Within ωB97M-V//PBE0-D3(BJ), the gas-phase reaction Y(NEtMe)3 + H2O → Y(NEtMe)2(OH) + HNEtMe (remark: not checked against measurements) is found to have a reaction enthalpy at 298 K of -77.1 kJ/mol, a Gibbs energy of reaction at 298 K and 1 bar of -93 kJ/mol, a Gibbs energy of reaction at 500 K and 1 bar of -105 kJ/mol and a Gibbs energy of reaction at 700 K and 1 bar of -117 kJ/mol. Within PBE0-D3(BJ)/SMD//B3LYP-D4, H$_{3}$PO$_{4}$-induced splitting of Ga(OH)$_{2}$(H$_{2}$O)-PH$_{2}$ (GaP model cluster) at its Ga–P bond under aqueous conditions (3 further explicit waters, etchant at 1 mol/L, a path on which the metal first binds the new group) (remark: this method missed its lab check; the metal has fewer neighbors than in many solids, so may react far more easily than its film; the metal may hold too few waters; ωB97M-V's barriers on metals are below measured ones) is found to have a Gibbs energy barrier at 25 °C (largest rise from the reactants or any minimum reached first) of 60.1 kJ/mol and a log10 of the Eyring rate per bond in s⁻¹ (25 °C, 1 mol/L of etchant) of 2.3. Within HSE06 hybrid DFT, O-vacancy defect near the interface of an amorphous Al$_{2}$O$_{3}$ film on amorphous InGaZnO$_{4}$ (4.3 Å into the amorphous Al2O3 from interface 1, at a site bonded to 4 Al) (remark: one site in one model; one charge is only metastable; this method missed its lab check) is found to have a transition level above valence band of amorphous InGaZnO4 (+1/0) of 4.00 eV, a transition level below conduction band of amorphous InGaZnO4 (+1/0) of -1.38 eV, a transition level above valence band of amorphous Al2O3 (+1/0) of 3.77 eV and a transition level below conduction band of amorphous Al2O3 (+1/0) of 1.67 eV. Within ωB97M-V//ωB97X-D3(BJ), the BrF$_{4}$ + F⁻ channel of DEA to gaseous BrF$_{5}$ (remark: not checked against measurements) is found to have a thermochemical threshold energy at 0 K of -0.94 eV. perovskite PbTiO3 ((001) film at -2% biaxial strain, space group P4mm, pseudocubic axes a ≤ b) was studied in DFT-LDA (remark: the same calculation in r2SCAN+rVV10 missed its lab check; the cell is polar, so this may be a frozen ferroelectric's response; r2SCAN+rVV10 missed a lab check of how strain shifts anatase's soft mode), where its soft-mode frequency along a equals 85 cm-1, its soft-mode frequency along b equals 85 cm-1, its soft-mode frequency along c equals 146 cm-1, its soft-mode share of the ionic permittivity along a equals 0.68, its soft-mode share of the ionic permittivity along b equals 0.68 and its soft-mode share of the ionic permittivity along c equals 0.60. V_O with 2 added H near the m-HfO$_{2}$(001)/a-SiO$_{2}$ interface (0.5 Å into the monoclinic HfO2 from interface 2) was studied in HSE06 hybrid DFT (remark: one site in one model), where its net spin moment (charge state +2) equals 0.00 μB. Within r²SCAN ΔSCF, B on Si's site next to Ge on Si's site in diamond cubic Si in Fd-3m (charge -1, atom: Si with 1 B at 2.07 Å and 3 Si at 2.38 to 2.39 Å, 2.1 Å from the defect) (remark: such values missed their lab check; one k-point can split like atoms by about 0.3 eV; the frozen core may make Si's shifts 10 to 20% too large) is found to have a core-level Si 2p binding-energy shift (relative to the perfect crystal) of -0.33 eV, an initial-state part of the Si 2p shift (relative to the perfect crystal) of -0.35 eV and a final-state (screening) part of the Si 2p shift (relative to the perfect crystal) of 0.02 eV. An O atom (bonded to 2 In and 2 Zn; 3.26 Å from the defect) at an O vacancy (charge 0; the missing O was bonded to 3 In and 1 Zn; nearest metals In at 1.7 Å, In at 2.1 Å, Zn at 2.4 Å, In at 2.7 Å and Zn at 3.1 Å) in amorphous In-Ga-Zn oxide (In:Ga:Zn = 4:2:3) was studied in r2SCAN meta-GGA (remark: such values missed their lab check; a learned potential made the glass; it may ionize in a larger cell), where its quadrupole coupling C_Q of ¹⁷O equals 2.27 MHz and its field-gradient asymmetry η equals 0.52. Within DFT (PBEsol), N at the Σ7 (0001) twist grain boundary in hcp Ru (0.75 solute atoms per nm²) (remark: the same calculation in r2SCAN missed its lab check) is found to have a segregation energy from its most stable site in bulk Ru (negative if bound) (most stable site) of -1.51 eV. C$_{2}$H$_{2}$ adsorbed on Si-terminated t-WSi$_{2}$(112) was studied in optB88-vdW//rev-vdW-DF2 (remark: the same calculation in rev-vdW-DF2 missed its lab check), where its adsorption energy (negative if bound) equals -2.17 eV and its formation energy (against CH4(g) and H2(g)) equals 2.26 eV. MoO2Cl2 adsorbed on a full inhibitor layer of chlorotrimethylsilane (bound by SiMe3Cl + H* → SiC3H9* + HCl; 2.7 per nm²) on OH-terminated amorphous Al$_{2}$O$_{3}$ (7.2 OH nm⁻²) (1.11 nm² cell, gas at 10 Pa) was studied in transition-state theory on ωB97M-V//r²SCAN+rVV10 (remark: not checked against measurements; one patch of a glass that a learned potential made; the slab has a lower form; with estimated vibrations), where its log10 of the equilibrium fractional coverage by the intact molecule, ignoring reactions (400 °C) equals -9.5. CaCu$_{2}$P$_{2}$ in I4/mmm (r2SCAN structure) was studied in HSE06 + Boltzmann transport with a constant relaxation time (remark: the same calculation in r2SCAN missed its lab check on Hall coefficients for a constant mean free path; the mean Hall coefficient's sign depends on the scattering that is assumed), where its ordinary weak-field Hall coefficient at 295 K (negative if electron-like) (field along a) equals 26.8 ×10⁻¹⁰ m³/C, its ordinary weak-field Hall coefficient at 295 K (negative if electron-like) (field along c) equals -11.3 ×10⁻¹⁰ m³/C and its ordinary weak-field Hall coefficient at 295 K (negative if electron-like) (averaged over directions) equals 14.1 ×10⁻¹⁰ m³/C.